hexafluoroacetylacetone (enol) adsorbed on bare TiN(111), ending in Ti (coverage 1.08 per nm², reacted: split into C5HOF6 (on Ti) and OH (on Ti), 1 C-O bond opened) was studied in r2SCAN+rVV10 (remark: this method missed its lab check; the slab's magnetism is unchecked; the slab's magnetism is probably much exaggerated; other products may be lower), where its reactive adsorption energy E_ads vs. gas-phase adsorbate (more negative = stronger binding) equals -8.85 eV.
pyridine adsorbed on Ge(100)-(2×1), with one SH and one H on each dimer, and every SH on the same side of the row (coverage 0.78 per nm², reacted: C5H6N (with H from the surface, unbound)) was studied in rev-vdW-DF2//r2SCAN+rVV10 (remark: not checked against measurements; other products may be lower), where its reactive adsorption energy E_ads vs. gas-phase adsorbate (more negative = stronger binding) equals -0.70 eV.